{"compound": "wurtzite AlN with 4.17% Be and 4.17% Hf on the cation sublattice", "system": "cell relaxed to zero stress, single Al44Be2Hf2N48 SQS, lowest-energy polarization inversion path found with no imposed uniformity, 48 f.u.", "method": "DFT (r2SCAN)", "remark": "not checked against measurements", "switching barrier [meV per formula unit]": 80.3}
{"compound": "magnesium-doped ZrO2 in the polar Pca2_1 phase, Mg on 3.12% of cation sites with compensating V_O on 1.56% of O sites", "system": "(111)-oriented film at +3% biaxial strain, single Zr31MgO63 special quasirandom structure, lowest unconstrained polarization-switching path found for 32 formula units", "method": "r2SCAN+rVV10", "remark": "not checked against measurements; the polar phase is strongly distorted", "switching barrier [meV per formula unit]": 12.9}
{"compound": "polar orthorhombic (Pca21) ZrO2 with Ta on 3.12% of the cation sites and N on 1.56% of the anion sites", "system": "stress-free, one quasi-random Zr31TaO63N cell, lowest unconstrained path found for polarization reversal in 32 formula units", "method": "r2SCAN+rVV10", "remark": "not checked against measurements; its saddle is one of uniform reversal", "switching barrier [meV per formula unit]": 41.3}
{"compound": "yttrium-doped wurtzite Al0.67Sc0.33N (8.33% of cation sites)", "system": "(0001)-oriented film at -1% biaxial strain, single Al28Sc16Y4N48 special quasirandom structure, lowest unconstrained polarization-switching path found for 48 formula units", "method": "r2SCAN+rVV10", "remark": "not checked against measurements", "switching barrier [meV per formula unit]": 70.1}
{"compound": "polar orthorhombic Hf0.5Zr0.5O2 (space group 29) with a cation-site Ce fraction of 6.25%", "system": "(001) film, -1% biaxial strain, Hf15Zr15Ce2O64 SQS cell, homogeneous polarization switching with polar and spacer layers interchanged", "method": "DFT-PBEsol", "remark": "not checked against measurements", "switching barrier [meV per formula unit]": 47.5, "energy of the reversed state relative to the start, with the dopants left in place [meV per formula unit]": -0.4, "spontaneous polarization (half the charge switched along c) [μC/cm²]": 54.5}
{"compound": "wurtzite AlN with 8.33% Zn and 8.33% Si on the cation sublattice", "system": "cell relaxed to zero stress, single Al40Zn4Si4N48 SQS, all units switched together via the layered hexagonal phase", "method": "HSE06 on r2SCAN+rVV10 geometries", "remark": "not checked against measurements", "switching barrier [meV per formula unit]": 254.9}
{"compound": "HfO2 in the polar orthorhombic Pca2_1 structure with Gd replacing 12.5% and Ti replacing 6.25% of the cations, charge-balanced by vacancies on 3.12% of the O sites", "system": "stress-free, one SQS (Hf26Gd4Ti2O62), homogeneous switching, polar layers become spacers and spacers become polar", "method": "DFT-PBEsol", "remark": "not checked against measurements; the polar phase is strongly distorted", "switching barrier [meV per formula unit]": 54.3, "energy of the reversed state relative to the start, with the dopants left in place [meV per formula unit]": 51.2, "spontaneous polarization (half the charge switched along c) [μC/cm²]": 38.6}
{"compound": "polar orthorhombic (Pca21) ZrO2 with Ti on 6.25% of the cation sites", "system": "(001) film at +1% biaxial strain, one quasi-random Zr30Ti2O64 cell, uniform polarization reversal with oxygen crossing the cation planes, through Pbcm", "method": "DFT (r2SCAN)", "remark": "not checked against measurements", "switching barrier [meV per formula unit]": 148.7, "energy of the reversed state relative to the start, with the dopants left in place [meV per formula unit]": 0.2, "spontaneous polarization (half the charge switched along c) [μC/cm²]": 74.4}
{"compound": "Pca2_1 ZrO2:Ce (12.5% of cation sites) with the dopants placed in successive adjacent cation planes perpendicular to the polar phase's c axis", "system": "Zr28Ce4O64 cell at zero stress, coherent polarization reversal in which polar layers become spacers and vice versa", "method": "HSE06 on r2SCAN+rVV10 geometries", "remark": "not checked against measurements", "switching barrier [meV per formula unit]": 18.3}
{"compound": "polar orthorhombic (Pca21) Hf0.5Zr0.5O2", "system": "(111) film at -1% biaxial strain, one quasi-random Hf16Zr16O64 cell, uniform polarization reversal through the tetragonal structure", "method": "DFT-PBEsol", "remark": "not checked against measurements", "switching barrier [meV per formula unit]": 59.0, "spontaneous polarization (half the charge switched along c) [μC/cm²]": 56.6}
{"compound": "wz-AlN with Ge and compensating vacancies on 6.25% and 2.08% of the cation lattice sites, respectively", "system": "cell relaxed to zero stress, single Al44Ge3N48 SQS, all units switched together via the layered hexagonal phase", "method": "DFT (r2SCAN)", "remark": "not checked against measurements", "switching barrier [meV per formula unit]": 235.7, "energy of the reversed state relative to the start, with the dopants left in place [meV per formula unit]": 1.8, "spontaneous polarization (half the charge switched along c) [μC/cm²]": 134.5}
{"compound": "gadolinium-doped wurtzite Al0.67Sc0.33N (2.08% of cation sites)", "system": "cell relaxed to zero stress, single Al31Sc16GdN48 SQS, lowest-energy polarization inversion path found with no imposed uniformity, 48 f.u.", "method": "DFT (LDA)", "remark": "not checked against measurements", "switching barrier [meV per formula unit]": 62.7}
{"compound": "ZrO2 in the polar orthorhombic Pca2_1 structure with Ga replacing 3.12% and Sc replacing 3.12% of the cations, charge-balanced by vacancies on 1.56% of the O sites", "system": "stress-free, one SQS (Zr30GaScO63), homogeneous switching, polar layers become spacers and spacers become polar", "method": "DFT-PBEsol", "remark": "not checked against measurements", "switching barrier [meV per formula unit]": 36.3, "energy of the reversed state relative to the start, with the dopants left in place [meV per formula unit]": 20.1, "spontaneous polarization (half the charge switched along c) [μC/cm²]": 48.4}
{"compound": "Hf0.5Zr0.5O2 in the polar orthorhombic Pca2_1 structure with Y replacing 3.12% and Sc replacing 3.12% of the cations, charge-balanced by vacancies on 1.56% of the O sites", "system": "cell relaxed to zero stress, single Hf15Zr15YScO63 SQS, lowest-energy polarization inversion path found with no imposed uniformity, 32 f.u.", "method": "DFT (r2SCAN)", "remark": "not checked against measurements", "switching barrier [meV per formula unit]": 43.3}
{"compound": "wurtzite GaN carrying Zn on the cation sublattice at 8.33% site occupancy and O on the anion sublattice at 8.33% site occupancy", "system": "cell relaxed to zero stress, single Ga44Zn4N44O4 SQS, lowest-energy polarization inversion path found with no imposed uniformity, 48 f.u.", "method": "DFT-PBEsol", "remark": "not checked against measurements", "switching barrier [meV per formula unit]": 106.1}
{"compound": "wz-AlN with Si and compensating vacancies on 12.5% and 4.17% of the cation lattice sites, respectively", "system": "cell relaxed to zero stress, single Al40Si6N48 SQS, all units switched together via the layered hexagonal phase", "method": "DFT-PBEsol", "remark": "not checked against measurements", "switching barrier [meV per formula unit]": 186.4, "energy of the reversed state relative to the start, with the dopants left in place [meV per formula unit]": 11.0, "spontaneous polarization (half the charge switched along c) [μC/cm²]": 135.8}
{"compound": "Lu/Ta co-substituted Pca2₁ ZrO2 (Lu on 6.25% of cation sites, Ta on 6.25% of cation sites)", "system": "cell relaxed to zero stress, single Zr28Lu2Ta2O64 SQS, lowest-energy polarization inversion path found with no imposed uniformity, 32 f.u.", "method": "DFT (LDA)", "remark": "not checked against measurements; its saddle is one of uniform reversal", "switching barrier [meV per formula unit]": 33.7}
{"compound": "polar orthorhombic HfO2 (space group 29) with a cation-site Ce fraction of 6.25%", "system": "biaxially strained (-3%) (111) film, single Hf30Ce2O64 SQS, coherent polarization reversal, O-crossing path through Pbcm (cation planes traversed)", "method": "DFT (LDA)", "remark": "not checked against measurements", "switching barrier [meV per formula unit]": 129.0, "energy of the reversed state relative to the start, with the dopants left in place [meV per formula unit]": 9.3, "spontaneous polarization (half the charge switched along c) [μC/cm²]": 66.9}
{"compound": "magnesium-doped wurtzite ZnO (66.7% of cation sites)", "system": "(0001) film, -3% biaxial strain, Mg32Zn16O48 SQS cell, homogeneous polarization switching via the h-BN-like structure", "method": "DFT (LDA)", "remark": "not checked against measurements", "switching barrier [meV per formula unit]": 207.3, "energy of the reversed state relative to the start, with the dopants left in place [meV per formula unit]": -0.3}
{"compound": "gadolinium-doped ZrO2 in the polar Pca2_1 phase, Gd on 6.25% of cation sites with compensating V_O on 1.56% of O sites", "system": "biaxially strained (+2%) (001) film, single Zr30Gd2O63 SQS, coherent polarization reversal, O-crossing path through Pbcm (cation planes traversed)", "method": "DFT (r2SCAN)", "remark": "not checked against measurements", "switching barrier [meV per formula unit]": 168.5, "energy of the reversed state relative to the start, with the dopants left in place [meV per formula unit]": 13.7, "spontaneous polarization (half the charge switched along c) [μC/cm²]": 71.7}
{"compound": "HfO2:(Sc,F) in the polar Pca2₁ phase, 6.25% cation-site Sc and 3.12% anion-site F", "system": "cell relaxed to zero stress, single Hf30Sc2O62F2 SQS, lowest-energy polarization inversion path found with no imposed uniformity, 32 f.u.", "method": "DFT (r2SCAN)", "remark": "not checked against measurements", "switching barrier [meV per formula unit]": 55.9}
{"compound": "gadolinium-doped wurtzite AlN (41.7% of cation sites)", "system": "cell relaxed to zero stress, single Al28Gd20N48 SQS, all units switched together via the layered hexagonal phase", "method": "DFT-PBEsol", "remark": "not checked against measurements", "switching barrier [meV per formula unit]": 167.0, "energy of the reversed state relative to the start, with the dopants left in place [meV per formula unit]": -8.4}
{"compound": "magnesium-doped Hf0.5Zr0.5O2 in the polar Pca2_1 phase, Mg on 3.12% of cation sites with compensating V_O on 1.56% of O sites", "system": "-1% biaxially strained (111) film, disorder represented by a single Zr16Hf15MgO63 SQS, concerted polarization flip along the tetragonal pathway", "method": "DFT (r2SCAN)", "remark": "not checked against measurements", "switching barrier [meV per formula unit]": 51.4, "energy of the reversed state relative to the start, with the dopants left in place [meV per formula unit]": 12.4, "spontaneous polarization (half the charge switched along c) [μC/cm²]": 49.6}
{"compound": "lutetium-doped wurtzite Ga0.75Sc0.25N (8.33% of cation sites)", "system": "cell relaxed to zero stress, single Ga32Sc12Lu4N48 SQS, all units switched together via the layered hexagonal phase", "method": "DFT-PBEsol", "remark": "not checked against measurements", "switching barrier [meV per formula unit]": 194.5, "energy of the reversed state relative to the start, with the dopants left in place [meV per formula unit]": 6.5, "spontaneous polarization (half the charge switched along c) [μC/cm²]": 114.7}
{"compound": "polar orthorhombic ZrO2 (space group 29) with a cation-site Ge fraction of 6.25%", "system": "(001) film, -2% biaxial strain, Zr30Ge2O64 SQS cell, homogeneous polarization switching with polar and spacer layers interchanged", "method": "DFT-PBEsol", "remark": "not checked against measurements", "switching barrier [meV per formula unit]": 21.4, "energy of the reversed state relative to the start, with the dopants left in place [meV per formula unit]": 0.0, "spontaneous polarization (half the charge switched along c) [μC/cm²]": 52.1}